Simulation summary

At the hybrid DFT (HSE06) level, the (110) facet of O4SnTi (space group Cmmm) (O termination above Sn, from the bulk band edges) shows an ionization potential (IP) of 9.27 eV. According to DFT (r2SCAN), the (110) facet of ullmannite-type BiIrSe (half a plane of Se termination above Ir, from the bulk band edges) has an ionization potential (IP) of 5.03 eV. At the DFT (r2SCAN) level, the (21-30) facet of hexagonal GaO3Y (space group P6_3cm) (half a plane of O termination above 0.5 Ga (out of YGaO), half a plane of O, YGa0.5O2 (out of GaO3Y) and GaO3Y, from the bulk band edges) shows an ionization potential (IP) of 6.23 eV. At the hybrid DFT (HSE06) level, the (10-11) facet of Ba5Sb3 (space group P6_3/mcm) (half a plane of Ba termination above Sb, Ba, BaSb, Ba, Sb, 2 Ba and Sb, from the bulk band edges) shows an ionization potential (IP) of 2.76 eV. According to DFT (r2SCAN), the (100) facet of Ca2O8Ti3 (space group C2/m) (Ca termination above 4 O, from the bulk band edges) has an ionization potential (IP) of 3.81 eV. According to hybrid DFT (HSE06), the (001) facet of BaBi2F8 (space group C2/m) (BaF2 termination above F, from the bulk band edges) has an ionization potential (IP) of 7.03 eV. According to DFT (r2SCAN), the (110) facet of pyrochlore In2O7Si2 (half a plane of InSi termination above 2 O, from the bulk band edges) has an ionization potential (IP) of 6.38 eV. At the DFT (r2SCAN) level, the (001) surface of SrY2O4 (space group Cmcm) (ending in SrO over O, from the bulk band edges) shows an ionization potential (IP) of 4.71 eV. At the hybrid DFT (HSE06) level, the (101) surface of Zr2Pt2GaBi (space group I-42d) (ending in half a plane of Pt over ZrBi, from the bulk band edges) shows an ionization potential (IP) of 4.39 eV. According to DFT (r2SCAN), the (001) surface of K2Y4Cu4Se9 (space group C2/m) (ending in Cu over Se, from the bulk band edges) has an ionization potential (IP) of 4.83 eV. At the hybrid DFT (HSE06) level, the (001) facet of Ba3O7Ti2 (space group I4/mmm) (BaO termination above TiO2, from the bulk band edges) shows an ionization potential (IP) of 3.96 eV. According to hybrid DFT (HSE06), the (100) facet of Ni3S8Ta2 (space group Pbam) (S termination above Ni, S, S, Ta and S, from the bulk band edges) has an ionization potential (IP) of 6.11 eV. At the r2SCAN+U+rVV10 level, the (010) surface of Bi2CoO3(SO4) (space group Pbcm) (ending in BiO over 2 O, from the bulk band edges) shows an ionization potential (IP) of 5.44 eV. According to hybrid DFT (HSE06), the (001) facet of Cu4S3Sr (space group Cmcm) (Cu termination above S, from the bulk band edges) has an ionization potential (IP) of 5.77 eV. According to r2SCAN+U, the (112) facet of CaFe2O14P4 (space group P-1) (O termination above O and O, from the bulk band edges) has an ionization potential (IP) of 9.11 eV. According to DFT (r2SCAN), the (11-20) surface of Hg2ZnS3 (space group P3m1) (ending in Hg2ZnS3 over Hg2ZnS3, from the bulk band edges) has an ionization potential (IP) of 5.72 eV. According to DFT (r2SCAN), the (001) facet of Hf7O16Zr (space group P1) (2 O termination above 2 O, 2 Hf and HfZr, from the bulk band edges) has an ionization potential (IP) of 7.88 eV. At the r2SCAN+rVV10 level, the (31-1) surface of BaSrCa2Te4 (space group P2/m) (ending in SrCaTe2 (out of BaSrCa2Te4) over BaSrCa2Te4, from the bulk band edges) shows an ionization potential (IP) of 4.72 eV. At the hybrid DFT (HSE06) level, the (100) facet of KO8S2V (space group C2/m) (O termination above O, from the bulk band edges) shows an ionization potential (IP) of 8.35 eV. According to DFT (r2SCAN), the (001) facet of BiGdO4 (space group P2_1/c) (O termination above GdO, from the bulk band edges) has an ionization potential (IP) of 6.50 eV. At the hybrid DFT (HSE06) level, the (101) facet of Cl2Cu2O6Se2Sr (space group P2_1) (Cl termination above CuCl, SeO and SrO, from the bulk band edges) shows an ionization potential (IP) of 8.46 eV. According to DFT (r2SCAN), the (10-10) surface of Li2NbF6 (space group P-31m) (ending in LiF2 over NbF2, from the bulk band edges) has an ionization potential (IP) of 3.90 eV. According to DFT (r2SCAN), the (101) facet of BCCl2NSr3 (space group Pnma) (half a plane of Sr termination above C, half a plane of Sr and Cl, from the bulk band edges) has an ionization potential (IP) of 3.05 eV. At the r2SCAN+rVV10 level, the (20-1) facet of FInS4Sb2 (space group C2/m) (2 S termination above Sb, from the bulk band edges) shows an ionization potential (IP) of 5.81 eV.